| Crystal | Space group | System | Method | Remark | Principal ²⁹Si hyperfine value (smallest in size) [MHz] | Principal ²⁹Si hyperfine value (middle in size) [MHz] | Principal ²⁹Si hyperfine value (largest in size) [MHz] |
|---|---|---|---|---|---|---|---|
| 4H-CSi | - | vanadium-for-Si substitution, 4H polytype, charge 0, spin 1/2, on the quasi-cubic site of Si, about Cs symmetry, nucleus: Si with 4 C at 1.88 to 1.90 Å, 3.13 Å from the atom with the most spin | hybrid DFT (HSE06) | the isotropic part lacks core polarization | -0.47 | -1.07 | -1.99 |
| HfSiO4 | I41/amd | Si on Hf's site next to Ti on Hf's site, charge -1, spin 1/2, about Cs symmetry, nucleus: Si with 4 O at 1.62 to 1.63 Å, 3.41 Å from the atom with the most spin | hybrid DFT (HSE06) | the isotropic part lacks core polarization | -5.38 | -5.46 | -7.62 |
| Si | - | Bi at a substitutional site, charge 0, spin 1/2, about Td symmetry, nucleus: Si with 3 Si at 2.33 Å and 1 Bi at 2.63 Å, with the most spin, mean of 4 alike | hybrid DFT (HSE06) | the cell is far too small for this state; the isotropic part lacks core polarization | 1.09 | 1.09 | -14.6 |